Simulation summary

When a neutral Sb vacancy (3-fold site) in Sr2Mg2Sb3 (P-1) (28-atom cell) is calculated with r2SCAN, the net spin moment of the cell is 1 μB and the largest spin moment on one atom is 0.172 μB. When substitutional Zn on the In site in wolframite-type InTaO4 (25% Zn) is calculated with PBEsol+U, the net spin moment of the cell is 0.999 μB and the largest spin moment on one atom is 0.089 μB. When substitutional S on the N site (site 3 of 3) in Mg3MoN4 (Pmn21) (1 in 16) is calculated with r2SCAN, the net spin moment of the cell is 0.999 μB and the largest spin moment on one atom is 0.672 μB. When Co substituting for Cu in CuInSiTe4 (I-4) (1 in 5) is calculated with LDA, the net spin moment of the cell is 0.000 μB and the largest spin moment on one atom is 0.000 μB. We ran SCAN on V substituting for Al in Al2O3 (Pbcn) (6.25% V) and found that its net spin moment of the cell is 2 μB and its largest spin moment on one atom is 1.837 μB. When substitutional Cl on the Se site (site 1 of 4) in In3Ga3S2Se4 (P3m1) (1 in 12) is calculated with rVV10 (remark: doubtful), the net spin moment of the cell is 0.320 μB and the largest spin moment on one atom is 0.033 μB. We ran LDA on substitutional Ag on the Ga site in β-GaN (1 in 16) and found that its net spin moment of the cell is 1.995 μB and its largest spin moment on one atom is 0.396 μB. When substitutional Nb on the Si site in pyrite-type SiN2 (1 in 16) is calculated with r2SCAN, the net spin moment of the cell is 1 μB. We ran r2SCAN on Ga substituting for Pb (site 1 of 2) in MgPb4Se5 (C2/m) (1 in 12) (remark: doubtful: the moment doesn't fit the electron count, so bands are partly filled on this k-mesh) and found that its net spin moment of the cell is 0.778 μB and its largest spin moment on one atom is 0.200 μB. We ran vdW-DF2 on substitutional Br on the O site (4-fold site) in MgSiO3 perovskite (1 in 24) and found that its net spin moment of the cell is 0.926 μB and its largest spin moment on one atom is 0.160 μB. When substitutional Zr on the Bi site in Ba2BiNbO6 (C2/c) (1 in 4) is calculated with vdW-DF, the net spin moment of the cell is 0.995 μB and the largest spin moment on one atom is 0.459 μB. We ran r2SCAN on substitutional Ga on the Ge site in NaGeSbO5 (C2/c) (1 in 6) and found that its net spin moment of the cell is 1 μB and its largest spin moment on one atom is 0.234 μB. When substitutional Cd on the Cu site in rhombohedral β-CuCNS (6.25% Cd) is calculated with PBEsol+D3(BJ), the net spin moment of the cell is 1 μB and the largest spin moment on one atom is 0.437 μB. We ran PBEsol on a neutral Al-site vacancy (next to 4 As) in Al6PAs5 (C222) (48-atom cell) (remark: doubtful: the moment doesn't fit the electron count, so bands are partly filled on this k-mesh) and found that its net spin moment of the cell is 0.750 μB and its largest spin moment on one atom is 0.123 μB. We ran r2SCAN+rVV10 on substitutional Mg on the Sn site in hexagonal Fe3Sn (1 in 6) (remark: doubtful) and found that its net spin moment of the cell is 47.14 μB. We ran BLYP on substitutional Ge on the B site in SrB2PtO6 (R-3) (1 in 8) and found that its net spin moment of the cell is 1 μB and its largest spin moment on one atom is 0.568 μB. We ran AM05 on Bi substituting for Si in Al2SiO5 (Pnnm) (1 in 4) (remark: doubtful) and found that its net spin moment of the cell is 0.500 μB and its largest spin moment on one atom is 0.117 μB. We ran MGGAC on a neutral In vacancy (site 6 of 8) in In8P5As3 (P3m1) (48-atom cell) (remark: doubtful: the moment doesn't fit the electron count, so bands are partly filled on this k-mesh) and found that its net spin moment of the cell is 2.329 μB and its largest spin moment on one atom is 0.260 μB. We ran LDA on substitutional Nb on the Mg site in chalcopyrite MgSiAs2 (1 in 16) and found that its net spin moment of the cell is 1.018 μB and its largest spin moment on one atom is 0.575 μB. We ran r2SCAN0 on substitutional Si on the N site (site 3 of 4) in Ga3N2P (Cm) (1 in 12) and found that its net spin moment of the cell is 1 μB and its largest spin moment on one atom is 0.230 μB. We ran HSE06 on substitutional Ti on the Mg site in antifluorite Mg2Ge (1 in 32) and found that its net spin moment of the cell is 2 μB and its largest spin moment on one atom is 0.479 μB. When substitutional Ca on the Na site (next to 4 F and 2 H) in Na4HF3 (Pm-3m) (1 in 16) is calculated with v2-sregTM (remark: doubtful), the net spin moment of the cell is 0.004 μB and the largest spin moment on one atom is 0.000 μB. We ran r2SCAN on Ni substituting for Ag in AgCuCdGeSe4 (I-4) (1 in 4) and found that its net spin moment of the cell is 1.074 μB and its largest spin moment on one atom is 0.915 μB. When substitutional Se on the Cl site in Rb2GeCl4Br2 (I4/mmm) (1 in 16) is calculated with vdW-DF2, the net spin moment of the cell is 1.001 μB and the largest spin moment on one atom is 0.442 μB.